Computed values

PET-OMAD-S (machine-learned potential) gives $\mathrm{Sn_{Si}}$ in MgLaPdSi$_{2}$ (I-4m2, no. 119) (substitution level 1/10) a substitution energy of 0.42 eV.

GGA-PBEsol gives P substituting for O (site 2 of 4) in Ba4Ti3O10 (Fmm2) (1 in 20) a substitution energy of 5.60 eV.

r²SCAN predicts that $\mathrm{Mg_{Cu}}$ in Cu$_{3}$NbS$_{3}$Se (R3m, no. 160) (substitution level 1/12) has a substitution energy of -0.25 eV.

r²SCAN gives $\mathrm{Ge_{Sb}}$ in InGa$_{3}$P$_{3}$Sb (Pmm2, no. 25) (substitution level 1/4) a substitution energy of 0.14 eV.

r²SCAN+rVV10 gives $\mathrm{Ti_{Ru}}$ in RuCuO$_{4}$ (Pnc2, no. 30) (substitution level 1/4) (remark: doubtful: it includes the strain energy of another functional's geometry) a substitution energy of -5.87 eV.

HSE06 gives $\mathrm{Au_{Ni}}$ in NiGa$_{5}$ (I4/mcm, no. 140) (substitution level 1/4) (remark: doubtful) a substitution energy of 0.85 eV.

HSE06 predicts that As substituting for Si (5-fold site) in Mg5Si3 (Fmmm) (1 in 12) has a substitution energy of -1.04 eV.

r²SCAN+rVV10 gives $\mathrm{Au_{Ni}}$ in Ir$_{2}$CoNiAl$_{4}$ (P4/mmm, no. 123) (substitution level 1/4) a substitution energy of 0.95 eV.

GGA-PBEsol gives $\mathrm{In_{Si}}$ (site 4 of 7) in GeSi$_{7}$C$_{7}$Sn (P3m1, no. 156) (substitution level 1/21) a substitution energy of 0.45 eV.

HSE06 predicts that $\mathrm{Ga_{Si}}$ (site 3 of 5) in Si$_{5}$C (P2/m, no. 10) (substitution level 1/20) (remark: doubtful: the cell isn't fully relaxed) has a substitution energy of 0.71 eV.

LDA gives $\mathrm{Pb_{Sb}}$ in Bi$_{2}$Sb$_{2}$S$_{3}$ (R-3m, no. 166) (substitution level 1/8) a substitution energy of 0.63 eV.

GGA-PBEsol predicts that $\mathrm{Na_{Mg}}$ in B4 magnesium selenide (substitution level 1/18) has a substitution energy of 2.28 eV.

AM05 gives $\mathrm{As_{Si}}$ in HfWSi (Pnma, no. 62) (substitution level 1/8) (remark: doubtful: it includes the strain energy of another functional's geometry) a substitution energy of 0.70 eV.

r²SCAN+SOC predicts that $\mathrm{Cd_{Al}}$ in Rh$_{6}$Al$_{2}$B (Fm-3m, no. 225) (substitution level 1/8) has a substitution energy of 1.75 eV.

HSE06 gives $\mathrm{Si_{Bi}}$ in LaYBi$_{2}$ (R-3m, no. 166) (substitution level 1/14) a substitution energy of 1.52 eV.

PET-MAD-S 1.6 (machine-learned potential) gives Sr substituting for Mo (site 1 of 2) in MoN (P63/mmc) (1 in 16) a substitution energy of 1.46 eV.

r²SCAN+rVV10 predicts that $\mathrm{Bi_{Mg}}$ (site 2 of 2) in magnesium orthosilicate (P-3m1, no. 164) (substitution level 1/12) has a substitution energy of 8.23 eV.

GGA-PBEsol predicts that $\mathrm{Al_{Si}}$ in Cs$_{2}$SiH$_{6}$ (Fm-3m, no. 225) (substitution level 1/8) has a substitution energy of 1.97 eV.

r²SCAN+SOC gives $\mathrm{Br_{S}}$ in Cd$_{2}$Hg$_{2}$SSe$_{3}$ (Pm, no. 6) (substitution level 1/4) (remark: doubtful: it includes the strain energy of another functional's geometry) a substitution energy of 0.25 eV.

r²SCAN+rVV10+SOC gives $\mathrm{As_{Ge}}$ in Mg$_{2}$YCu$_{2}$Ge$_{2}$ (R-3m, no. 166) (substitution level 1/14) (remark: doubtful: it includes the strain energy of another functional's geometry) a substitution energy of -0.06 eV.

LDA gives $\mathrm{Zr_{Ta}}$ in trirutile magnesium tantalate (substitution level 1/8) (remark: doubtful: it includes the strain energy of another functional's geometry) a substitution energy of 1.12 eV.

GGA-PBEsol predicts that $\mathrm{C_{N}}$ in HfZr$_{2}$N (R-3m, no. 166) (substitution level 1/7) has a substitution energy of 1.94 eV.

GGA-PBEsol predicts that $\mathrm{O_{As}}$ in IrAsTe (P2$_{1}$3, no. 198) (substitution level 1/8) has a substitution energy of 1.69 eV.

r²SCAN predicts that As substituting for Fe in hcp Fe (P63/mmc) (1 in 36) (remark: doubtful: the cells may be in different spin or electronic states, so their differences needn't come from the stated change) has a substitution energy of -17.66 eV.

GGA-PBEsol gives $\mathrm{As_{C}}$ (site 2 of 3) in GeSi$_{5}$C$_{5}$Sn (P3, no. 143) (substitution level 1/30) a substitution energy of 2.36 eV.

TM predicts that $\mathrm{In_{Si}}$ (9-fold site) in LaNi$_{6}$Si$_{4}$ (P-6m2, no. 187) (substitution level 1/12) (remark: doubtful: it includes the strain energy of another functional's geometry) has a substitution energy of 2.12 eV.

GGA-PBEsol gives Pb substituting for Ag (14-fold site) in SrAg6Sn2 (P4/mmm) (1 in 24) a substitution energy of 0.62 eV.

GGA-PBEsol gives Co substituting for Ni in Ba3NiO4 (R-3c) (1 in 4) a substitution energy of -0.09 eV.

HSE06 predicts that $\mathrm{Zn_{Ga}}$ in LaRhPdGa$_{2}$ (I-4m2, no. 119) (substitution level 1/10) has a substitution energy of 0.72 eV.

r²SCAN+SOC gives Ag substituting for Au (next to 2 Au and 10 Cu) in Au3Cu13 (Amm2) (1 in 6) (remark: doubtful: it includes the strain energy of another functional's geometry) a substitution energy of 0.44 eV.

PET-OMat-S (machine-learned potential) predicts that $\mathrm{Te_{As}}$ in CaCuAs (P6$_{3}$/mmc, no. 194) (substitution level 1/8) has a substitution energy of 0.37 eV.

r²SCAN+rVV10 predicts that Hg substituting for Cu (site 2 of 3) in Ag3Cu3P2S8 (P1) (1 in 6) (remark: doubtful: it includes the strain energy of another functional's geometry) has a substitution energy of 1.76 eV.